low-k organosilicate cluster model Si(CH₃)₂O(SiH₂O) (ring), Si-O bond of Si(CH₃)₂-O, aqueous cleavage by H₃PO₄, 3 additional explicit H₂O, etchant at 1 mol L⁻¹, associative reaction path by ωB97M-V/SMD//B3LYP-D4 (remark: this method missed its lab check) => electronic energy of the pre-reaction complex with respect to the separated reactants -37.7 kJ/mol, electronic energy change from the separated reactants to the first transition state (forming the Si-O bond) -27.8 kJ/mol, E_el(INT1, adduct) − E_el(separated reactants) -32.8 kJ/mol, ΔE_elec of transition state TS2 (2-fold H transfer) vs. separated reactants -14.7 kJ/mol, INT2 (adduct) electronic energy relative to infinitely separated reactants -18.5 kJ/mol, TS3 electronic energy (Si-O bond breaks, vs. free reactants) -10.0 kJ/mol
non-crystalline In-Ga oxide of metal composition In:Ga = 1:5, Ga atom (neighbours O at 1.76, 1.82, 1.85 and 1.88 Å; nearest metal Ga at 3.05 Å; 2.88 Å from the defect) at an O vacancy (charge +2; the missing O was bonded to 2 Ga; nearest metals Ga at 2.7 Å, Ga at 2.7 Å, Ga at 2.9 Å, Ga at 2.9 Å and Ga at 3.4 Å) by r²SCAN (remark: not checked against measurements; a learned potential made the glass; includes a lasting rearrangement of the glass; without the cell's charged background, about 0.2 eV higher per unit of positive charge; with the core hole its sign may differ) => Ga 1s binding energy shift without final-state effects, relative to the Ga average in the defect-free film -0.54 eV, initial-state Ga 1s core-level binding energy shift relative to the same atom in the defect-free structure -0.91 eV
gas-phase protolysis MoO2(acac)2 + CH3OH → MoO2(CH3O)(acac) + Hacac, Hacac: acetylacetone (enol), acac: acetylacetonate by ωB97M-V//ωB97X-D3(BJ) (remark: this method missed its lab check on activation energies; the saddle lies below the separated products) => activation enthalpy at 298 K relative to the separated reactants on the singlet surface -15.7 kJ/mol
Zr monomer at an A step (square microfacet) on Pt(111) by transition-state theory on r2SCAN+rVV10 with PBEsol's prefactor (remark: this method missed its lab check on barriers; the adatom is metastable, as it's lower once it enters or rearranges the surface; the program warned about an electronic state; the slab's magnetism may be an artefact) => hop-over (roll-over) step-descent rate per path at 25 °C 0.00011 s⁻¹, hop-over (roll-over) step-descent rate per path at 100 °C 0.21 s⁻¹, hop-over (roll-over) step-descent rate per path at 250 °C 1200 s⁻¹, hop-over (roll-over) step-descent rate per path at 400 °C 140000 s⁻¹
corundum (Al₂O₃), (C_Al + C_O) complex, charge 0, C1 symmetry, local vibrational mode: the 2nd highest of 3 by r²SCAN (remark: its lab check passed, but had no case like this) => harm. freq. 1088 cm-1, harmonic vibrational frequency with carbon-13 substituted for both of the defect's carbon-12 atoms 1059 cm-1, harmonic LVM frequency with one ¹⁶O located 1.37 Å from the defect C replaced by ¹⁸O 1078 cm-1
reaction 7/3 Ru(s) + Ru(hfac)2(CO)2(g) → 9 C(s) + 10/3 RuF3(g) + 3 CO2(g) + 2 HF(g), hfac: hexafluoroacetylacetonate by rev-vdW-DF2 (remark: this method missed its lab check, putting depositions too far uphill) => reaction energy without zero-point or thermal corrections 6.53 eV, free energy of reaction, ΔG_r, at 200 °C and a partial pressure of 1 bar for each gas -0.19 eV, free energy of reaction, ΔG_r, at 300 °C and a partial pressure of 1 bar for each gas -1.48 eV, free energy of reaction, ΔG_r, at 400 °C and a partial pressure of 1 bar for each gas -2.76 eV
amorphous In-Ga-Zn-O (In:Ga:Zn = 1:3:2), Ga atom (bonded to 5 O; to 6 O without the defect; 3.91 Å from the defect) at interstitial H (charge +1; as a hydroxyl; nearest metals Ga at 2.5 Å, Ga at 2.5 Å, Ga at 3.3 Å, Zn at 3.4 Å and Ga at 3.5 Å) by r²SCAN (remark: not checked against measurements; a learned potential made the glass; without the cell's charged background, about 0.2 eV higher per unit of positive charge; with the core hole its sign may differ) => Ga 1s binding energy shift without final-state effects, relative to the Ga average in the defect-free film 0.29 eV, initial-state Ga 1s core-level binding energy shift relative to the same atom in the defect-free structure 0.25 eV
clean GaSb(110), etch step SF4(g) → F (on 1 Ga) + SF3 (on 1 Sb) (SF4 breaking its S-F bond), simulation cell of 1.58 nm² by RPBE//r2SCAN+rVV10 (remark: not checked against measurements) => ΔE (separated reactants → product) -0.01 eV
Au at the Σ5 (210)[001] symmetric tilt grain boundary in bcc Mo, one solute atom per 0.89 nm² by GGA-PBEsol (remark: the same calculation in r2SCAN missed its lab check) => segregation energy at the most stable site, relative to a substitutional site in bulk Mo (negative = favorable segregation) -1.27 eV
2H-MoSe₂ (P63/mmc) substitutionally doped with bromine to 6.7×10²⁰ cm⁻³ (2.08% of the selenium sites), layered bulk, neutral dopants in a periodic supercell, undoped r2SCAN+rVV10 lattice parameters, without SOC by LAK on r2SCAN+rVV10 geometries (remark: not checked against measurements; one dopant per cell can't show mixed charge states) => number of conduction-band electrons per donor 1
(0001) surface of β-Si₃N₄ covered with NH₂ (6.0 nm⁻²) and NH (6.0 nm⁻²), reaction N-SiH2(NHtBu)* + H → N-SiH(NHtBu)* + H2 (hydrogen abstraction by a radical; following N-H* + SiH2(NHtBu)2 → N-SiH2(NHtBu)* + tBuNH2; the grafted Si is bonded to one NH of the surface), in-plane supercell area of 1.50 nm² by RPBE//r2SCAN+rVV10 (remark: not checked against measurements) => overall reaction energy ΔE (isolated reactants → isolated products) -0.72 eV, overall reaction energy at the most favourable site found (isolated reactants → isolated products) -0.97 eV, ΔE (separated reactants → adsorbed products, before desorption) -0.72 eV, energy required to desorb the gaseous product 0.00 eV
non-crystalline Ga-Zn oxide of metal composition Ga:Zn = 1:2, Zn atom (bonded to 4 O; 3.36 Å from the defect) (the higher in shift of 2 such) at an O vacancy holding one H (charge +1; as H on metal; the missing O was bonded to 1 Ga and 3 Zn; nearest metals Ga at 1.7 Å, Zn at 2.2 Å, Zn at 2.3 Å, Zn at 2.6 Å and Zn at 3.4 Å) by r²SCAN (remark: not checked against measurements; a learned potential made the glass; without the cell's charged background, about 0.2 eV higher per unit of positive charge; with the core hole its sign may differ) => Zn 1s binding energy shift without final-state effects, relative to the Zn average in the defect-free film 0.14 eV, initial-state Zn 1s core-level binding energy shift relative to the same atom in the defect-free structure 0.05 eV
SiH3 adsorbed on Si-terminated Mo3Si(110) precovered with 14.8 F per nm², 1.35 nm² cell by r2SCAN+rVV10//rev-vdW-DF2 (remark: the same calculation in rev-vdW-DF2 missed its lab check on clean surfaces; the surface itself rearranges; the layer rearranges into a lower form than its reference; the layer has a lower arrangement that the search missed; may include a further rebuilding of the surface) => formation energy with SiH₄(g) and H₂(g) as reference states -0.28 eV, ΔΔE_ads vs. clean surface (positive = weaker binding) 1.03 eV
[Ga(NH₂OH)₃(H₂O)₃]³⁺ in aqueous solution, octahedral, singlet, ligand bound by 3 O on N, protonated at amine N ×3; ligand, in any protonation state: hydroxylamine by ωB97M-V/SMD//B3LYP-D4 with no outer waters => Wiberg bond order from Ga to the ligand's O on N 0.48, gallium–water Wiberg bond order (WBO) 0.37
the gas-phase ligand exchange ScBr3 + Ga(CH3)3 → Sc(CH3)Br2 + Ga(CH3)2Br by collision-limit rate theory on PBE0-D3(BJ)//ωB97X-D3(BJ) (remark: not checked against measurements; no saddle was found, and the real rate may be far lower) => upper bound on log10(k_∞/cm³ molecule⁻¹ s⁻¹) at 100 °C -16.1, upper bound on log10(k_∞/cm³ molecule⁻¹ s⁻¹) at 200 °C -14.4, upper bound on log10(k_∞/cm³ molecule⁻¹ s⁻¹) at 300 °C -13.2, upper bound on log10(k_∞/cm³ molecule⁻¹ s⁻¹) at 400 °C -12.4
surface reaction BHF_ads → BF_ads + H_ads on single-crystal Ir(100) by harmonic transition-state theory on r2SCAN+rVV10//rev-vdW-DF2 (remark: the same calculation in rev-vdW-DF2 missed its lab check on barriers; the saddle is mainly another motion than the bond's breaking) => base-10 logarithm of the forward reaction rate constant in s⁻¹ at 200 °C 12.2, base-10 logarithm of the forward reaction rate constant in s⁻¹ at 300 °C 12.2, base-10 logarithm of the forward reaction rate constant in s⁻¹ at 400 °C 12.2, log10 of the site-normalized backward rate constant in s⁻¹ at unit coverages, 300 °C -4.1
gaseous W(CO)4(thf), name: tetracarbonyl(tetrahydrofuran)tungsten by ωB97X-D3(BJ) => minimum W–C distance between central atom and ligand 1.948 Å, center-to-ligand d_max(W–C) 2.040 Å, W–O distance (center to ligand) 2.196 Å, min ∠C-W-C 86 deg, widest angle at tungsten between two W–C bonds 170 deg, C-W-O bond angle (min.) 95 deg
non-crystalline In-Zn oxide of metal composition In:Zn = 5:1, In atom (bonded to 6 O; 3.72 Å from the defect) at an O vacancy (charge +2; the missing O was bonded to 3 In; nearest metals In at 2.3 Å, In at 2.5 Å, In at 2.8 Å, In at 3.2 Å and In at 3.2 Å) by LAK on r2SCAN geometries (remark: such values missed their lab check, which had only other elements; a learned potential made the glass) => ¹¹⁵In nuclear quadrupole coupling constant (C_Q) -153 MHz
hydrogen interstitial (H_i) in amorphous In-Y oxide with In:Y = 5:1, average over sites, Fermi energy at the conduction band bottom, with respect to ½H₂ by HISS (remark: a learned potential made the glass; not checked against measurements) => formation energy of the defect in the +1 charge state -0.45 eV, E_form at charge -1 (only hydride sites included at charge -1) 0.78 eV
SiO₂/Si₀.₅Ge₀.₅(001) interface with the Si₀.₅Ge₀.₅ strained to Si, Si dangling bond (backed by two Si and one Ge, a centre of the Pb family) with added Cl near the interface, at a depth of 0.9 Å in the Si₀.₅Ge₀.₅ from interface 1 by HISS (remark: one site in one model; the site was built around H, so may be tight; a lower structure may be missing; not checked against measurements) => energy change upon passivation, with atoms supplied by or released as Cl₂ molecules and the Fermi energy at the center of the Si₀.₅Ge₀.₅ bandgap (negative when exothermic) -2.65 eV, HCl-based passivation reaction energy with 1/2 H₂ by-product (negative if exothermic), Fermi energy at mid-gap of Si₀.₅Ge₀.₅ -1.64 eV
oxygen vacancy near the a-SiO₂/a-InGaZnO₄ interface (model 2), 1.2 Å from interface 1 on the amorphous InGaZnO₄ side by HISS (remark: one site in one model; one charge is only metastable; the defect moves or rebonds away from this site; a lower state of another sort isn't counted; an unsure charge correction; a lower structure may be missing; the same calculation in HSE06 missed its lab check) => defect level (+2/+1) above E_V of a-InGaZnO₄ 5.43 eV
NiSi2 (space group Fm-3m), Y on Si's site, rich limits set by the pure elements or spontaneous vacancies, ignoring other compounds by r²SCAN (remark: not checked against measurements) => solution energy of Y under Ni-rich conditions, relative to bulk Y 0.83 eV, solution energy of Y under Si-rich conditions, relative to bulk Y 1.00 eV
cubic GaAs, (Be_Ga + Si_Ga) complex, charge 0, atom: Si with 4 As at 2.39 to 2.41 Å, part of the defect by r²SCAN => ground-state q_Bader(Si) 1.14 e
breaking of the Si-N bond by OH⁻(aq) in SiN_x modeled as the cluster Si(OH)₃-NHSi(NH₂)₃, 3 additional explicit H₂O, etchant at 1 mol L⁻¹, associative reaction path by ωB97M-V/SMD//B3LYP-D4 (remark: this method missed its lab check) => electronic energy of the pre-reaction complex with respect to the separated reactants -82.4 kJ/mol, electronic energy change from the separated reactants to the first transition state (forming the Si-O bond) -42.5 kJ/mol, E_el(INT1, adduct) − E_el(separated reactants) -71.1 kJ/mol, ΔE(TS2, H transfer) relative to separated reactants -23.5 kJ/mol, INT2 (adduct) electronic energy relative to infinitely separated reactants -51.2 kJ/mol, electronic energy of TS3 (Si–N bond cleavage and H transfer) relative to separated reactants -43.8 kJ/mol